First-principles data

With HSE06-D3(BJ)//r²SCAN+rVV10, we obtain for the etch step (*O)SiF3 + HF(g) → *OH + SiF4(g) (HF breaking the last Si-O back bond; once the site has reacted with 1 HF) on α-quartz SiO2(0001) at a coverage of 9.7 F nm⁻² (computational cell spanning 1.44 nm² in the surface plane) (remark: one edge is a state of the slab's back) a lowest unoccupied energy level of the slab relative to vacuum after the reaction step and removal of any gaseous product of -2.44 eV. Calculations on the etch step (*Si)(*SiH)2Si(OH) + H2O(g) + H2O(g) → (*Si)(*SiH)Si(OH)2 + *SiH2 + H2O(g) (H2O breaking the Si-Si chain bond, with a second H2O as the proton's relay) on H-Si(110) surface with each top Si atom singly terminated (computational cell spanning 1.25 nm² in the surface plane) with HSE06-D3(BJ)//r²SCAN+rVV10 (remark: its k-points omit Γ, so the gap may be too wide) yield a lowest unoccupied energy level of the slab relative to vacuum after the reaction step and removal of any gaseous product of -2.96 eV.